Computed values

At the DFT-r2SCAN level, a substitutional Sb impurity at the In site in zinc-blende InP (No. 216) (charge +2) shows a mean QTAIM charge q(P) of 4 atoms 2.5 Å from the centre of the defect of -0.72 e and a mean QTAIM charge q(In) of 11 atoms 4.2 Å from the centre of the defect of 0.82 e.

According to PBEsol on HSE06 geometries, the O vacancy in polar orthorhombic HfO$_{2}$ (No. 29) (charge +1, spin 1/2, on the O site with 3 Hf at a mean 2.10 Å, about C1 symmetry, nucleus: Hf with 6 O at 2.03 to 2.18 Å, 3.9 Å from the atom with the most spin) (remark: hardly checked against measurements for such a metal; the electron may be partly the host's own; the orbital term is left out, and may be large; the isotropic part lacks core polarization) has a ¹⁷⁷Hf isotropic hyperfine parameter a$_{iso}$ of 106 MHz and a dipolar ¹⁷⁷Hf hyperfine coupling constant T (A∥ = a$_{iso}$ + 2T) of 8.01 MHz.

According to optB88-vdW//rev-vdW-DF2, COH(ads) → OH(ads) + C(ads) on Si-terminated Mo$_{3}$Si(110) (remark: not checked against measurements) has an energy change of the surface reaction, each species adsorbed on its own of -0.47 eV.

According to optB88-vdW//rev-vdW-DF2, SiHSiH on the (111) surface of rhodium (remark: the same calculation in rev-vdW-DF2 missed its lab check; some starts fell apart, so it may be short-lived) has a formation energy w.r.t. SiH$_{4}$(g) + H$_{2}$(g) of -2.90 eV.

At the transition-state theory on rev-vdW-DF2//r²SCAN+rVV10 (no better than guessing on published processes) level, the initial uptake of Hf(NO3)4 with no inhibitor on amorphous WO$_{3}$ (a proxy for native W oxide) versus amorphous SiO$_{2}$ at OH surface densities of 4.1 and 4.1 nm⁻² respectively (precursor at 10 Pa) (remark: this method missed its lab check on sticking probabilities; first steps on ideal surfaces, not a film's selectivity; one patch of a glass that a learned potential made; the slab has a lower form; this approach missed its lab check on selectivity; uptake on oxidised W may be too high) shows a log₁₀ of the uptake selectivity ratio, oxidized W over SiO$_{2}$, at 150 °C of 4.7, a log₁₀ of the uptake selectivity ratio, oxidized W over SiO$_{2}$, at 250 °C of 5.0 and a log₁₀ of the uptake selectivity ratio, oxidized W over SiO$_{2}$, at 350 °C of 4.9.

According to CCSD(T)//ωB97X-D3(BJ), electron-impact ion-pair formation from gas-phase YCl$_{3}$(OH$_{2}$) producing YCl$_{3}$⁻ and H$_{2}$O⁺ (remark: not checked against measurements) has a 0 K thermochemical threshold energy of 12.19 eV.

At the optB88-vdW//rev-vdW-DF2 level, CH$_{2}$CHC(ads) → CHCHC(ads) + H(ads) on Al-terminated Al$_{3}$Ti(110) (remark: the same calculation in rev-vdW-DF2 missed its lab check) shows an energy barrier for the surface reaction from the adsorbed initial state of 1.38 eV.

According to DFT-PBEsol, the 180° domain wall parallel to (11-20) in ZnO (wurtzite, P6_3mc) (the armchair inversion boundary, at +4% biaxial strain across the polar axis) (remark: not checked against measurements) has a domain wall energy density of 135.8 mJ/m², a domain-wall sideways-motion barrier per unit area (entire wall advancing one step) of 69.2 mJ/m² and a ΔP between the adjacent domains of 137.0 μC/cm².

According to HSE06 on r²SCAN geometries, SnO2 (P42/mnm) with H on 2.08% of the O sites (1.1×10²¹ cm⁻³) (periodic array of neutral dopants, at the undoped r2SCAN lattice, no spin-orbit coupling) (remark: not checked against measurements) has a height of the Fermi level above the conduction band bottom in the undoped crystal with the same free-electron density and a uniform neutralising background of 1.356 eV.

According to RPBE//rev-vdW-DF2, CH$_{3}$CH(CH$_{3}$)OH on the (0001) surface of cobalt (remark: the same calculation in rev-vdW-DF2 missed its lab check) has a ΔE$_{ads}$ (negative for stable adsorption) of 0.08 eV and a formation energy w.r.t. CH$_{4}$(g) + H$_{2}$O(g) + H$_{2}$(g) of 2.67 eV.

According to PBEsol ΔSCF on r²SCAN+rVV10 geometries, a Cl atom (bonded to Al of the surface) of reacted TiCl4 (split into Cl3Ti (on Al and O) and Cl (on Al)) on bare amorphous Al2O3 (coverage 0.90 per nm²) (remark: not checked against measurements; one small patch, and a learned potential made the glass; other products may be lower) has a Cl 2p3/2 binding energy shift relative to Cl bonded to Ti in gas-phase TiCl$_{4}$ of -1.75 eV.

According to transition-state theory on r²SCAN+rVV10, the reaction OH* + FC6H4NH2 → C6H5FN* + H2O on methylated amorphous SiO$_{2}$ with 2.8 × 10¹⁴ Si-CH$_{3}$/cm² and 1.4 × 10¹⁴ OH/cm² (SiOCH model) (1.45 nm² cell, gas at 10 Pa) (remark: this method missed its lab check on sticking probabilities; one patch of a glass that a learned potential made; the slab may have a lower form; with estimated vibrations) has a log10 of the net turnover frequency in s⁻¹ at 150 °C, neglecting competing reactions of -11.8, a log10 of the net turnover frequency in s⁻¹ at 250 °C, neglecting competing reactions of -9.9, a log10 of the net turnover frequency in s⁻¹ at 350 °C, neglecting competing reactions of -8.6 and a log10 of the net turnover frequency in s⁻¹ at 450 °C, neglecting competing reactions of -7.6.

According to DFT-PBEsol, anatase TiO$_{2}$:Ca,Ta (1 Ca and 2 Ta at Ti sites, 16-formula-unit cell) (lowest arrangement found, stress-free, space group P1, the ideal anatase cell's axes a ≤ b) (remark: not checked against measurements; the cell is polar, so this may be a frozen ferroelectric's response; includes local shifts around the defects) has a polarization estimated from nominal ionic charges of 2.7 μC/cm².

According to B2GP-PLYP-D3(BJ)//ωB97X-D3(BJ), gaseous Hthd (name: 2,2,6,6-tetramethyl-3,5-heptanedione (enol)) (remark: more diffuse functions might bind the anion more; the ion is at best metastable; a dipole-bound anion wouldn't show in this basis) has an electron affinity E(optimized neutral) − E(optimized anion) of -0.06 eV.

According to PBEsol ΔSCF on r²SCAN+rVV10 geometries, an S atom (in CH3OS; bonded to O and C, and to 2 Mo of the surface) of reacted MeSO3H (split into CH3OS (on Mo), O (on Mo) and OH (on Mo)) on clean Mo(110) (coverage 0.89 per nm²) (remark: its lab check passed, but had no case like this; other products may be lower) has a S 2p3/2 binding energy (referenced to the Fermi level, calibrated to one measured line) of 164.37 eV.

At the ωB97M-V//r²SCAN+rVV10 level, dimethylbis(methylcyclopentadienyl)hafnium adsorbed on a full inhibitor layer of acetic acid (bound by AcOH + NH2* → C2H3O2* + NH3; 4.3 per nm²), less one molecule per cell, on a-Si$_{3}$N$_{4}$ surface bearing 4.3 NH$_{2}$ groups and 4.3 NH groups per nm² (1.16 nm² cell) (remark: not checked against measurements; crowded by its periodic images; one patch of a glass that a learned potential made; the slab has a lower form) shows a molecular ΔE$_{ads}$ (negative for binding) of -1.13 eV.

According to DFT-r2SCAN, the hcp Ru(0001) / Rh2Si-terminated MnP-type RhSi(101) junction (listed from the bottom up, matched at 12:3 surface cells, strained by up to 2.1%, close-packed rows parallel) (remark: an idealized interface) has a net Bader charge per unit area of the lower Ru of -1.6 e/nm² and a net Bader charge per unit area of the upper RhSi of 1.6 e/nm².

At the r²SCAN+rVV10//rev-vdW-DF2 level, Al(C$_{2}$H$_{5}$)Cl$_{2}$ adsorbate on the aluminum-terminated (001) face of θ-CuAl$_{2}$ (remark: the same calculation in rev-vdW-DF2 missed its lab check on binding energies) shows a G$_{ads}$ (harmonic), 10 Pa, 200 °C of -0.46 eV, a G$_{ads}$ (harmonic), 10 Pa, 300 °C of -0.19 eV and a G$_{ads}$ (harmonic), 10 Pa, 400 °C of 0.07 eV.

According to RPBE, Ni3 cluster on W(110) (lowest form found, unreacted with the surface) (remark: the same calculation in r2SCAN+rVV10 missed its lab check) has an energy gain per atom on clustering of isolated adatoms (positive if clustering is favorable) of 0.13 eV, an energy required to detach a single atom from the cluster onto the bare surface as an isolated adatom of 0.23 eV, an E/atom above the bulk metal of -0.31 eV and a mean adsorption energy per atom relative to free atoms (positive = exothermic) of 4.44 eV.

According to RPBE ΔSCF on r²SCAN+rVV10 geometries, a C atom (bonded to 2 H and 2 C) of gaseous trichloro(propyl)silane (Si(nPr)Cl3) (isolated molecule) has a C 1s XPS binding energy on the vacuum scale with single-line experimental calibration of 290.94 eV and a C 1s BE shift from C with 4 bonded H neighbors in CH$_{4}$ vapor of 0.10 eV.

At the binary-encounter-Bethe (BEB) theory on Hartree-Fock orbitals with an ωB97M-V threshold level, gaseous IrH(PF3)3 (name: hydridotris(trifluorophosphine)iridium) (remark: not checked against measurements; Hartree-Fock's electronic state may differ from DFT's) shows a maximum total electron ionization cross section σ$_{max}$ of 20.2 Å² and a peak position of the electron-impact ionization cross section of 105 eV.

According to a mean-field microkinetic model on rev-vdW-DF2 (worse than guessing on published processes), thermal atomic layer deposition of NiAl on the Al/Ni-terminated NiAl(110) surface with sequential NiCl$_{2}$ and Al(CH$_{3}$CH(CH$_{2}$)CH$_{3}$)3 pulses (doses: 10 Pa for 2 s then 100 Pa for 10 s, with 5 s purges) (remark: this model missed its lab check; growth from the precursor alone may be false; self-limited growth, off the film's composition, with solid C favoured; growth may be false, as a reactant would probably just condense) has a net number of Al atoms deposited per unit area per cycle at 100 °C of 0.00 atoms/nm², a net number of Ni atoms deposited per unit area per cycle at 100 °C of 1.4 atoms/nm², a net number of Al atoms deposited per unit area per cycle at 200 °C of 0.038 atoms/nm² and a net number of Ni atoms deposited per unit area per cycle at 200 °C of 4.5 atoms/nm².

At the DD-PBE0 on HSE06 geometries level, a substitutional C impurity at the O site in rutile SnO$_{2}$ (No. 136) (charge -1, spin 1/2, about C2v symmetry, nucleus: Sn with 5 O at 2.06 to 2.12 Å and 1 C at 2.08 Å, 2.08 Å from the atom with the most spin, mean of 3 alike) shows a spin density integrated over the atom's Voronoi cell of 0.002 electrons.

At the DFT-r2SCAN level, amorphous indium gallium zinc oxide (In:Ga:Zn = 2:1:1 in atomic ratio) with interstitial oxygen (at a site where it rests at charge 0 as a peroxide ion, with O bonded to In at 2.25 Å, In at 2.27 Å, In at 2.28 Å, and O bonded to In at 2.15 Å, In at 2.59 Å) (remark: a learned potential made the glass; not checked against measurements, and a related check on crystals missed; a single hole may be bound too weakly; one site in one model; a lower form of another sort isn't counted) shows a transition level ε(0/−) measured down from the CBM of 0.92 eV, a transition level ε(−/2−) measured down from the CBM of 1.21 eV, a transition level ε(0/−) measured from the VBM of 0.44 eV and a transition level ε(−/2−) measured from the VBM of 0.15 eV.